Simulation summary

Q: What does HSE06 ΔSCF on r2SCAN+rVV10 geometries give for a surface Al atom (bonded to 3 O and F, and to Cl of the adsorbate; 3.0 Å below the adsorbate-free surface's top heavy atom) beside reacted HfCl4 (split into Cl3Hf (on F and O) and Cl (on Al)) on a-Al2O3 (7.2 F/nm²) (coverage 0.90 × 10¹⁴ cm⁻²) (remark: its lab check passed, but had no case like this; one small patch, and a learned potential made the glass; the surface is metastable, as it has a lower form; its calibration, in a metal, may not carry over; other products may be lower)?
A: The Al 2p3/2 core-electron binding energy (CEBE) from the adsorbate-free substrate's vacuum level on a scale anchored to one measured line is 81.04 eV.